DFT results

The (100) surface of Fe4Co5 in I4/mmm (8.4 Å thick) was studied in GGA-PBEsol, where its work function equals 4.2 eV.
Ti5PdSb2 in I4/mcm was studied in SevenNet-l3i5 (machine-learned potential), where its volume equals 18 Å³ per atom.
Within r²SCAN, the (101) surface of Ag3Cu7 in P4/mmm (11.2 Å film) is found to have a mean distance to the nearest neighbour of 2.524 Å, a distance between the film's outermost nuclei of 10.38 Å and a shortest distance between two atoms of 2.392 Å.
Within rVV10, MgGa2Te4 in R-3m is found to have a lowest optical phonon at the zone centre (negative if imaginary) of 24.52 cm⁻¹.
Within MACE-MPA-0 (machine-learned potential), Ti3VC2N2 in Cm is found to have a volume of 10 Å³ per atom.
A neutral O vacancy (site 5 of 5) in ZnMnSiO5 in P-1 (32-atom cell) was studied in GGA-PBEsol (remark: not the ground state), where its calculated widest gap near the Fermi level equals 0.686 eV and its calculated gap between filled and empty levels equals 0.077 eV.
Within GGA-PBEsol, the (110) surface of CaAgGe2 in Pnma (9.2 Å film) is found to have a surface energy of 0.9 J/m².
Within PET-MAD-S 1.6 (machine-learned potential), AlB2P2As in C2 is found to have a bulk modulus of 117 GPa.